Relaxed structures from a DFT study of these cases:
- N on O's site near the interface of amorphous HfO2 on amorphous InGaZn4O7
- N on O's site with added H near the interface of amorphous HfO2 on amorphous InGaZn4O7

They can include metastable forms and reference structures, such as a clean host or a free molecule. Learned potentials proposed many of the starting structures, and made any amorphous part.

A periodic cell (Ga11HHf40In11NO156Zn44, charge +6), relaxed in r2SCAN:
264
Lattice="11 0 0 0 11 0 0 0 26.5684" pbc="T T T"
O 4.417 8.57 0.118
O 2.912 6.504 0.646
O 10.905 7.151 0.627
In 1.596 2.5 0.773
O 6.791 8.988 0.931
O 9.691 9.573 0.853
Zn 0.185 10.823 1
Zn 7.286 7.113 1.079
O 6.128 5.564 1.291
Zn 2.777 8.412 1.276
Zn 5.789 1.745 1.442
O 1.361 4.448 1.397
In 7.958 10.567 1.565
O 5.072 10.938 1.575
O 1.772 9.933 1.663
Zn 4.378 6.037 1.92
O 10.871 1.587 1.965
Zn 10.103 8.089 2.153
O 7.719 1.457 2.287
Zn 3.267 10.976 2.326
O 8.847 4.051 2.425
O 2.615 1.816 2.465
Zn 6.876 4.268 2.546
Zn 5.557 9.188 2.471
O 5.324 3.223 2.579
Ga 9.279 2.297 2.671
O 8.409 7.236 2.813
O 4.241 7.879 2.786
Zn 1.573 5.176 3.095
Zn 0.933 1.793 3.668
In 3.68 3.199 3.715
O 3.455 5.495 3.651
O 6.966 9.969 3.661
In 9.044 5.537 3.834
O 0.147 6.241 3.892
O 10.164 9.041 3.949
O 3.788 10.522 4.253
O 1.672 3.502 4.369
Ga 3.645 7.244 4.403
Zn 8.108 8.602 4.393
O 9.806 1.827 4.46
O 7.071 4.773 4.5
Zn 5.621 0.023 4.623
O 2.071 8.254 4.679
Ga 0.287 7.837 4.835
Zn 10.023 10.866 4.766
O 4.99 1.963 4.999
O 1.025 0.31 5.131
Zn 6.444 3.176 5.343
Ga 2.439 10.006 5.308
Zn 0.665 4.731 5.548
Zn 6.159 5.946 5.741
O 9.647 4.973 5.767
O 4.706 7.265 5.891
O 7.528 7.471 5.904
Zn 9.372 3.004 6.041
O 8.942 10.181 6.237
O 10.843 7.811 6.629
O 6.021 10.572 6.594
Ga 0.874 1.419 6.665
Zn 4.245 1.72 6.671
O 7.668 2.244 6.746
O 5.266 4.362 6.717
O 0.243 3.116 6.794
O 1.876 5.714 6.753
Zn 5.993 8.546 6.763
Ga 7.755 0.345 6.963
In 9.039 6.593 7.079
O 2.417 9.409 7.071
Zn 3.605 5.061 7.24
O 2.567 1.151 7.366
Zn 2.01 7.532 7.464
Zn 10.279 9.461 7.615
O 10.637 0.598 7.768
O 7.595 5.291 8.124
Zn 0.964 4.362 8.158
O 5.035 1.97 8.421
In 6.413 3.557 8.407
Zn 5.538 0.075 8.545
Ga 2.351 10.546 8.53
H 9.572 4.765 8.621
O 10.304 5.408 8.563
O 6.097 8.221 8.727
O 7.522 0.011 8.813
O 2.729 4.133 8.857
O 9.108 7.894 8.856
O 3.138 7.144 9.068
O 0.625 9.686 9.209
Zn 3.211 2.322 9.323
O 3.99 10.362 9.401
Ga 0.08 0.625 9.544
O 0.116 2.928 9.732
In 6.683 6.325 9.706
Zn 4.371 8.454 9.755
O 1.881 0.885 9.9
O 5.276 4.796 9.985
Ga 9.912 6.608 10.032
In 7.638 9.176 9.995
Zn 7.884 1.148 10.431
In 3.224 5.552 10.407
O 7.236 2.934 10.457
N 10.818 3.788 10.576
O 9.777 0.482 10.793
O 8.497 5.796 10.902
O 0.411 6.853 11.034
O 3.918 2.124 11.176
In 0.253 8.949 11.155
O 6.688 7.716 11.284
Zn 5.465 3.325 11.415
O 9.213 8.653 11.433
In 3.502 0.045 11.516
O 7.111 10.715 11.49
O 10.233 3.363 11.622
Zn 8.276 4.055 11.682
O 4.379 9.093 11.692
O 2.168 4.621 11.979
O 1.769 9.911 12.126
O 4.006 6.57 12.154
Zn 10.365 1.458 12.344
Zn 2.449 2.744 12.306
Zn 8.319 7.109 12.504
Zn 2.81 8.251 12.607
Zn 8.699 10.158 12.577
Ga 5.362 7.759 12.658
Zn 0.708 5.723 12.839
O 1.06 1.626 13.093
Zn 6.205 0.012 13.22
O 5.128 3.985 13.216
O 4.31 0.457 13.468
Zn 3.511 5.152 13.469
O 8.28 3.986 13.568
O 9.128 0.863 13.698
O 6.659 6.862 13.716
O 1.63 7.303 13.721
O 9.679 6.533 13.788
O 10.339 9.666 13.815
Zn 1.056 10.768 13.881
O 6.544 1.835 13.952
Zn 6.525 4.913 14.109
O 7.322 9.645 14.181
O 2.905 2.909 14.284
O 0.218 4.426 14.31
Ga 8.227 2.28 14.441
Zn 10.885 7.926 14.419
O 4.562 8.356 14.53
Hf 4.777 2.372 14.745
Hf 1.047 2.734 15.01
O 2.144 9.782 15.117
Zn 4.063 10.278 15.072
Hf 9.485 5.106 15.241
O 3.144 5.693 15.251
Hf 9.024 10.254 15.326
Hf 6.692 7.999 15.469
O 0.63 0.922 15.722
O 9.448 2.985 15.714
Hf 2.64 7.646 15.682
O 7.491 5.212 15.764
O 8.601 8.257 16.011
O 4.802 0.884 16.145
O 5.028 3.844 16.117
O 7.948 0.786 16.224
O 0.721 7.64 16.206
O 10.36 9.826 16.702
O 1.803 3.41 16.756
O 6.001 9.427 16.777
O 5.778 6.873 16.91
Hf 3.355 4.739 17.021
Hf 1.36 10.424 17.038
O 9.78 5.886 17.085
O 3.111 9.143 17.196
Hf 8.983 2.102 17.53
Hf 6.041 0.33 17.609
Hf 6.569 4.992 17.564
O 3.203 6.694 17.569
Hf 10.236 7.874 17.562
Hf 4.706 8.207 18.041
O 2.181 0.869 18.09
O 7.479 3.262 18.129
O 10.447 0.932 18.348
O 10.335 3.511 18.264
O 4.814 4.614 18.535
Hf 1.062 2.411 18.561
O 0.569 9.237 18.7
O 7.774 0.672 18.77
O 7.724 6.048 18.853
O 8.822 8.726 18.891
O 5.044 10.113 18.901
O 5.32 1.71 19.192
O 2.315 4.069 19.156
O 0.188 6.618 19.204
Hf 9.551 5.154 19.254
Hf 9.444 10.615 19.627
O 5.599 7.564 19.781
Hf 4.229 3.424 20.096
Hf 7.682 7.749 20.288
Hf 7.231 2.106 20.427
O 8.647 3.678 20.449
Hf 1.644 5.623 20.378
Hf 4.442 0.124 20.495
O 0.664 2.104 20.523
Hf 1.235 8.911 20.528
O 2.497 10.443 20.578
O 2.692 7.46 20.659
O 9.021 1.177 20.857
O 10.866 4.708 20.889
O 3.377 1.82 21.045
O 8.956 6.46 21.02
O 5.931 3.586 21.093
O 10.923 10.419 21.056
O 8.383 9.587 21.248
O 6.226 0.588 21.399
O 3.439 4.888 21.353
Hf 10.05 2.785 21.623
Hf 4.686 7.448 21.664
O 4.736 9.536 21.792
Hf 1.637 0.873 21.856
O 0.014 7.935 22.042
O 6.715 8.059 22.15
O 1.35 5.833 22.472
O 5.75 5.957 22.586
Hf 10.084 5.97 22.63
O 7.748 2.54 22.663
Hf 6.58 10.08 22.71
O 1.555 3.043 22.839
O 1.591 9.666 22.932
Hf 9.928 9.889 22.858
O 10.85 1.106 22.999
Hf 6.499 4.136 23.026
O 10.202 3.949 23.297
Hf 2.795 4.452 23.273
O 3.593 7.43 23.374
O 8.21 5.484 23.52
Hf 1.549 7.662 23.502
O 4.595 3.47 23.622
O 8.291 10.864 23.577
O 2.611 0.872 23.656
O 8.917 8.187 23.719
Hf 7.088 7.133 24.079
O 5.712 0.598 24.195
Hf 0.386 2.488 24.543
O 6.064 8.931 24.497
O 10.951 6.729 24.571
Hf 7.713 1.495 24.651
O 10.781 9.704 24.748
Hf 4.102 1.83 24.83
O 2.427 5.728 24.845
Hf 1.863 10.435 24.897
O 7.138 3.551 25.007
Zn 9.055 4.148 25.026
O 9.483 2.067 25.198
O 5.598 6.082 25.2
O 2.134 8.448 25.312
O 2.353 2.984 25.361
Hf 3.924 7.14 25.435
Hf 9.837 8.14 25.665
O 3.639 0.016 25.802
O 10.918 4.142 25.782
O 8.154 7.084 25.907
O 0.884 0.91 25.998
Hf 5.52 10.169 26.079
O 7.195 0.412 26.319
Zn 5.843 4.381 26.263
O 5.008 2.611 26.417
Hf 1.042 5.693 26.398

A periodic cell (Ga11HHf40In11NO156Zn44, charge +6), relaxed in r2SCAN:
264
Lattice="11 0 0 0 11 0 0 0 26.5684" pbc="T T T"
O 4.424 8.561 0.126
O 2.934 6.478 0.641
O 10.936 7.145 0.616
In 1.578 2.489 0.795
O 6.807 8.988 0.911
O 9.709 9.555 0.851
Zn 0.193 10.806 1.025
Zn 7.316 7.097 1.087
O 6.144 5.549 1.288
Zn 2.8 8.372 1.313
O 1.379 4.442 1.412
Zn 5.823 1.739 1.451
O 1.792 9.906 1.643
In 7.986 10.555 1.575
O 5.104 10.925 1.604
Zn 4.386 5.975 1.93
O 10.86 1.58 1.978
Zn 10.112 8.045 2.164
O 7.744 1.442 2.324
Zn 3.282 10.945 2.311
O 2.618 1.775 2.459
O 5.309 3.239 2.535
Zn 5.585 9.126 2.46
O 8.855 4.074 2.57
Zn 6.887 4.272 2.586
Ga 9.287 2.318 2.738
O 8.415 7.251 2.745
O 4.261 7.829 2.789
Zn 1.514 5.167 3.127
O 3.428 5.457 3.649
Zn 0.946 1.73 3.668
In 3.686 3.172 3.703
O 6.986 9.95 3.651
O 0.113 6.266 3.911
O 10.198 9.053 3.949
In 8.927 5.636 3.994
O 3.833 10.489 4.236
O 1.682 3.444 4.355
Ga 3.68 7.176 4.414
Zn 8.127 8.629 4.436
Zn 5.658 0.085 4.465
O 9.863 1.767 4.503
O 6.982 4.778 4.525
O 2.129 8.227 4.69
Ga 0.327 7.854 4.827
Zn 10.014 10.83 4.788
O 5.002 1.938 4.97
O 1.069 0.203 5.146
Ga 2.519 9.952 5.326
Zn 6.398 3.199 5.356
Zn 0.694 4.654 5.549
O 8.034 7.114 5.595
O 9.725 4.809 5.779
Zn 6.344 6.016 5.938
O 4.819 7.273 5.85
Zn 9.427 2.904 6.115
O 8.8 10.168 6.205
Ga 0.938 1.388 6.609
Zn 4.4 1.385 6.664
O 5.282 4.343 6.719
O 1.951 5.718 6.66
O 0.005 7.927 6.655
O 5.789 10.714 6.675
O 7.641 2.23 6.772
O 0.365 3.08 6.837
Ga 7.615 0.329 6.951
Zn 5.08 8.814 6.968
Zn 3.569 4.891 7.084
In 9.24 6.435 7.123
O 2.878 9.289 7.102
O 2.614 1.01 7.313
Zn 1.848 7.492 7.53
Zn 10.151 9.48 7.578
O 10.564 0.646 7.653
O 7.459 5.424 7.989
Zn 0.926 4.445 8.175
O 5.025 1.998 8.447
In 6.437 3.569 8.375
Ga 2.391 10.511 8.513
O 10.585 5.729 8.552
O 5.844 8.264 8.744
O 7.504 0.021 8.828
Zn 5.545 0.17 8.813
O 2.729 4.156 8.839
O 9.034 8.031 8.812
O 0.682 9.759 9.055
Zn 3.218 2.341 9.284
Ga 0.096 0.806 9.381
O 2.734 7.259 9.378
O 3.959 10.397 9.526
In 6.655 6.385 9.638
O 0.034 2.992 9.65
O 1.862 0.975 9.852
Ga 9.916 6.709 9.918
Zn 4.222 8.449 9.895
O 5.313 4.804 9.999
In 7.547 9.182 9.974
H 1.259 7.2 10.242
Zn 7.943 1.147 10.441
O 7.269 2.934 10.438
In 3.288 5.483 10.403
N 10.77 3.806 10.548
O 9.899 0.413 10.724
O 8.538 5.887 10.845
O 0.466 7.232 10.862
In 0.058 9.36 11.052
O 3.904 2.163 11.182
O 6.619 7.73 11.247
Zn 5.497 3.303 11.412
O 9.143 8.684 11.437
O 7.077 10.755 11.482
In 3.441 0.098 11.575
O 10.189 3.323 11.575
Zn 8.293 4.139 11.604
O 4.312 9.119 11.798
O 2.104 4.668 11.99
O 3.993 6.568 12.146
O 1.708 9.951 12.098
Zn 10.371 1.427 12.326
Zn 2.422 2.786 12.288
Zn 8.335 7.104 12.481
Zn 2.688 8.241 12.516
Ga 5.325 7.775 12.685
Zn 8.575 10.107 12.65
O 1.063 1.628 13.082
Zn 0.761 5.648 13.075
Zn 6.167 0.02 13.237
O 5.133 3.987 13.208
O 4.288 0.471 13.507
O 8.255 4.038 13.504
Zn 3.542 5.16 13.475
O 9.099 0.877 13.657
O 9.771 6.484 13.724
O 6.689 6.895 13.668
O 1.627 7.299 13.729
O 10.312 9.683 13.807
Zn 1.037 10.765 13.894
O 6.534 1.841 13.957
Zn 6.519 4.947 14.073
O 7.292 9.653 14.198
Ga 8.22 2.332 14.345
O 2.923 2.912 14.259
O 0.186 4.345 14.411
Zn 10.875 7.954 14.41
O 4.594 8.324 14.578
Hf 4.782 2.376 14.769
Hf 1.099 2.69 15.029
O 2.141 9.776 15.105
Zn 4.071 10.254 15.102
Hf 9.449 5.115 15.257
O 3.117 5.674 15.253
Hf 9.016 10.243 15.36
Hf 6.695 7.942 15.49
O 0.581 0.904 15.715
O 9.289 3.017 15.714
O 7.456 5.354 15.729
Hf 2.649 7.64 15.682
O 8.62 8.241 15.977
O 5.033 3.864 16.118
O 4.815 0.88 16.159
O 0.721 7.636 16.191
O 7.933 0.713 16.287
O 10.363 9.81 16.72
O 1.85 3.366 16.764
O 6.032 9.399 16.803
O 5.74 6.867 16.93
Hf 3.353 4.742 17.047
Hf 1.362 10.399 17.043
O 9.774 5.879 17.078
O 3.13 9.152 17.172
Hf 8.958 2.093 17.532
Hf 6.062 0.312 17.616
Hf 6.56 4.999 17.559
O 3.181 6.699 17.571
Hf 10.263 7.857 17.584
O 2.167 0.857 18.074
O 7.467 3.277 18.08
Hf 4.702 8.21 18.06
O 10.346 3.503 18.218
O 10.433 0.925 18.366
O 4.817 4.619 18.544
Hf 1.051 2.396 18.575
O 0.626 9.196 18.689
O 7.766 0.696 18.813
O 7.728 6.04 18.843
O 8.84 8.719 18.895
O 5.046 10.11 18.91
O 5.324 1.705 19.211
O 2.317 4.065 19.151
O 0.182 6.593 19.191
Hf 9.549 5.131 19.252
Hf 9.428 10.619 19.653
O 5.609 7.559 19.786
Hf 4.235 3.413 20.105
Hf 7.689 7.742 20.298
O 8.668 3.629 20.408
Hf 1.644 5.611 20.386
Hf 4.447 0.118 20.509
O 0.666 2.092 20.532
Hf 7.226 2.088 20.475
Hf 1.248 8.908 20.541
O 2.503 10.443 20.58
O 2.698 7.447 20.652
O 9.019 1.15 20.91
O 10.866 4.691 20.884
O 8.955 6.436 21.015
O 3.38 1.815 21.056
O 5.934 3.588 21.102
O 10.924 10.405 21.053
O 8.378 9.572 21.25
O 6.219 0.579 21.431
O 3.433 4.871 21.356
Hf 10.056 2.771 21.64
Hf 4.691 7.438 21.671
O 4.738 9.525 21.799
Hf 1.644 0.862 21.875
O 0.022 7.92 22.036
O 6.718 8.047 22.158
O 1.351 5.819 22.473
O 5.747 5.944 22.577
Hf 10.085 5.965 22.638
O 7.746 2.546 22.661
Hf 6.577 10.065 22.736
O 1.555 3.025 22.851
O 1.598 9.655 22.929
Hf 9.93 9.882 22.867
O 10.855 1.093 23.005
Hf 6.492 4.137 23.046
O 10.205 3.945 23.3
Hf 2.796 4.438 23.281
O 3.596 7.415 23.374
O 8.21 5.479 23.515
Hf 1.554 7.649 23.508
O 4.594 3.456 23.629
O 8.293 10.858 23.585
O 2.616 0.855 23.67
O 8.924 8.182 23.717
Hf 7.097 7.125 24.092
O 5.719 0.58 24.209
O 6.066 8.919 24.508
Hf 0.395 2.469 24.56
O 10.953 6.716 24.566
Hf 7.711 1.487 24.669
O 10.794 9.687 24.745
O 2.432 5.717 24.843
Hf 4.106 1.819 24.85
Hf 1.873 10.419 24.916
O 7.155 3.548 25.014
Zn 9.068 4.14 25.032
O 9.488 2.054 25.194
O 5.606 6.062 25.189
O 2.147 8.433 25.31
O 2.361 2.969 25.38
Hf 3.935 7.13 25.443
Hf 9.849 8.13 25.678
O 3.646 0.008 25.822
O 10.928 4.123 25.791
O 8.167 7.07 25.9
O 0.885 0.893 26.007
Hf 5.534 10.159 26.1
O 7.208 0.417 26.338
Zn 5.867 4.368 26.287
O 5.048 2.587 26.409
Hf 1.06 5.675 26.41

A periodic cell (Ga11HHf40In11NO156Zn44, charge +6), relaxed in r2SCAN:
264
Lattice="11 0 0 0 11 0 0 0 26.5684" pbc="T T T"
O 4.429 8.587 0.136
O 10.93 7.17 0.625
O 2.935 6.501 0.656
In 1.592 2.532 0.768
O 6.819 9.007 0.896
O 9.704 9.587 0.858
Zn 0.186 10.841 1.011
Zn 7.326 7.116 1.09
O 6.15 5.575 1.274
Zn 2.808 8.39 1.333
Zn 5.82 1.778 1.433
O 1.373 4.469 1.427
O 1.806 9.945 1.592
In 7.975 10.59 1.567
O 5.126 10.954 1.595
Zn 4.393 5.979 1.938
O 10.865 1.615 1.964
Zn 10.091 8.074 2.156
O 7.751 1.481 2.316
Zn 3.292 10.985 2.267
O 2.631 1.82 2.438
Zn 5.585 9.134 2.435
O 5.302 3.294 2.498
O 8.863 4.119 2.577
Zn 6.893 4.31 2.585
Ga 9.294 2.364 2.719
O 8.417 7.261 2.764
O 4.278 7.831 2.809
Zn 1.532 5.163 3.15
Zn 0.966 1.768 3.633
O 7.005 9.955 3.626
In 3.713 3.186 3.713
O 3.437 5.464 3.664
O 10.224 9.059 3.933
In 8.929 5.656 4.037
O 0.132 6.24 3.972
O 3.842 10.504 4.181
Zn 5.668 0.082 4.423
O 1.712 3.439 4.418
Ga 3.699 7.178 4.438
Zn 8.127 8.635 4.443
O 9.881 1.814 4.486
O 6.986 4.799 4.53
O 2.142 8.244 4.676
Zn 10.015 10.876 4.66
Ga 0.346 7.86 4.82
O 5.062 1.928 4.911
O 1.067 0.207 5.092
Zn 6.451 3.192 5.342
Ga 2.546 9.98 5.291
Zn 0.686 4.696 5.581
O 8.057 7.14 5.632
O 9.715 4.828 5.831
O 4.827 7.234 5.894
Zn 6.374 5.982 6.002
Zn 9.423 2.92 6.129
O 8.811 10.206 6.113
Ga 0.994 1.452 6.521
Zn 4.459 1.455 6.625
O 1.955 5.805 6.649
O 7.644 2.208 6.741
O 5.215 4.251 6.662
O 10.986 7.988 6.657
O 5.787 10.686 6.655
Ga 7.603 0.319 6.9
O 0.375 3.106 6.875
Zn 3.559 4.941 7.006
Zn 5.074 8.787 7.011
O 2.926 9.281 7.064
O 2.666 0.993 7.156
In 9.221 6.457 7.199
Zn 10.363 9.707 7.272
O 10.646 0.662 7.574
Zn 1.809 7.536 7.558
O 7.388 5.355 7.897
Zn 0.945 4.432 8.214
O 5 1.981 8.444
In 6.342 3.595 8.391
Ga 2.486 10.567 8.42
O 10.673 5.79 8.547
Zn 5.565 0.155 8.776
O 2.779 4.248 8.811
O 5.818 8.232 8.843
O 7.513 10.966 8.77
O 0.749 9.78 8.942
O 8.704 7.512 9.093
Ga 0.16 0.7 9.336
Zn 3.226 2.428 9.298
O 2.537 7.492 9.54
O 3.985 10.405 9.512
In 6.766 6.391 9.646
O 1.913 0.99 9.716
O 0.294 3.215 9.918
In 7.633 9.163 9.949
O 5.275 4.906 9.979
Zn 4.232 8.488 9.976
Ga 9.824 6.196 10.099
Zn 7.873 1.16 10.37
O 7.105 2.89 10.436
In 3.239 5.612 10.383
O 9.825 0.853 10.528
N 10.542 3.925 10.577
In 0.773 8.561 10.663
H 9.795 10.307 10.726
O 9.657 9.342 10.949
O 8.315 5.58 10.993
O 3.854 2.174 11.177
O 0.03 6.779 11.341
Zn 5.386 3.384 11.392
O 6.918 7.77 11.417
In 3.431 0.111 11.547
O 7.214 10.695 11.469
O 10.118 3.433 11.669
Zn 8.086 3.858 11.81
O 4.505 9.192 11.823
O 2.195 4.675 11.96
O 1.779 9.83 11.989
O 4.052 6.646 12.105
Zn 10.349 1.473 12.274
Zn 2.372 2.794 12.301
Zn 8.208 6.784 12.607
Zn 8.703 9.993 12.616
Ga 5.445 7.771 12.658
Zn 2.92 8.373 12.813
Zn 0.742 5.689 12.892
O 1.051 1.559 13.042
Zn 6.182 10.981 13.145
O 5.091 3.982 13.212
Zn 3.541 5.219 13.436
O 4.279 0.459 13.473
O 9.129 0.823 13.624
O 8.213 3.917 13.685
O 1.655 7.287 13.72
O 6.553 6.762 13.806
O 10.262 9.588 13.84
Zn 0.981 10.684 13.789
O 6.514 1.793 13.902
O 9.54 6.526 13.92
O 7.284 9.591 14.142
O 2.855 2.88 14.274
O 0.194 4.411 14.285
Zn 6.439 4.813 14.28
Zn 10.882 7.861 14.355
Ga 8.207 2.165 14.497
O 4.497 8.352 14.554
Hf 4.736 2.328 14.694
Hf 0.999 2.69 15.001
O 2.107 9.748 15.056
Zn 4.027 10.277 15.099
O 3.138 5.677 15.236
Hf 9.471 5.043 15.302
Hf 8.995 10.216 15.336
Hf 6.645 7.996 15.498
O 0.616 0.862 15.665
O 9.529 2.926 15.726
Hf 2.603 7.62 15.696
O 7.497 5.126 15.864
O 7.956 0.843 16.138
O 4.769 0.878 16.138
O 5.009 3.819 16.077
O 8.531 8.275 16.068
O 0.676 7.615 16.185
O 1.755 3.394 16.739
O 10.331 9.815 16.704
O 5.941 9.423 16.782
O 5.769 6.851 16.941
Hf 3.337 4.701 16.991
Hf 1.332 10.42 17.009
O 9.766 5.874 17.13
O 3.071 9.131 17.174
Hf 8.976 2.088 17.541
Hf 5.968 0.33 17.641
Hf 6.558 4.975 17.637
O 3.183 6.664 17.563
Hf 10.223 7.866 17.571
O 2.15 0.865 18.062
Hf 4.664 8.184 18.051
O 7.454 3.217 18.204
O 10.438 0.919 18.321
O 10.303 3.499 18.303
O 4.777 4.574 18.523
Hf 1.04 2.405 18.574
O 7.753 0.618 18.708
O 0.547 9.242 18.691
O 7.704 6.034 18.899
O 8.814 8.71 18.903
O 4.971 10.104 18.902
O 5.285 1.692 19.184
O 2.292 4.057 19.158
O 0.195 6.635 19.224
Hf 9.551 5.165 19.289
Hf 9.434 10.6 19.622
O 5.588 7.574 19.782
Hf 4.195 3.415 20.113
Hf 7.675 7.754 20.307
Hf 7.221 2.124 20.39
Hf 1.646 5.62 20.391
Hf 4.425 0.115 20.519
O 0.648 2.092 20.529
O 8.624 3.722 20.492
Hf 1.218 8.899 20.517
O 2.479 10.433 20.587
O 2.697 7.464 20.652
O 9.013 1.211 20.782
O 10.87 4.706 20.901
O 8.973 6.485 21.029
O 3.363 1.807 21.06
O 5.916 3.576 21.081
O 10.909 10.413 21.055
O 8.375 9.604 21.245
O 6.235 0.59 21.371
O 3.428 4.878 21.358
Hf 10.031 2.796 21.633
Hf 4.687 7.457 21.674
O 4.734 9.547 21.812
Hf 1.617 0.863 21.871
O 0.027 7.936 22.045
O 6.714 8.073 22.157
O 1.359 5.837 22.482
O 5.758 5.957 22.559
O 7.763 2.54 22.651
Hf 10.087 5.985 22.651
Hf 6.595 10.101 22.708
O 1.549 3.045 22.834
Hf 9.947 9.884 22.877
O 10.827 1.116 22.993
Hf 6.511 4.142 23.012
O 1.564 9.684 22.954
O 10.205 3.961 23.31
Hf 2.791 4.447 23.298
O 3.603 7.438 23.381
O 8.211 5.497 23.511
Hf 1.562 7.667 23.511
O 4.604 3.476 23.607
O 8.306 10.871 23.578
O 2.591 0.877 23.674
O 8.935 8.191 23.716
Hf 7.095 7.142 24.088
O 5.729 0.609 24.177
Hf 0.395 2.491 24.542
O 6.081 8.946 24.499
Hf 7.723 1.509 24.649
O 10.961 6.74 24.576
Hf 4.116 1.835 24.821
O 10.783 9.721 24.772
O 2.434 5.744 24.854
Hf 1.873 10.44 24.933
O 7.153 3.567 24.993
Zn 9.07 4.156 25.037
O 9.492 2.079 25.201
O 5.603 6.093 25.183
O 2.372 3.01 25.343
O 2.15 8.451 25.314
Hf 3.934 7.155 25.454
Hf 9.846 8.15 25.682
O 3.663 0.029 25.806
O 10.943 4.142 25.796
O 8.168 7.083 25.898
O 0.895 0.933 26.006
Hf 5.546 10.177 26.083
O 7.206 0.445 26.323
Zn 5.867 4.392 26.268
O 5.039 2.611 26.387
Hf 1.06 5.704 26.418
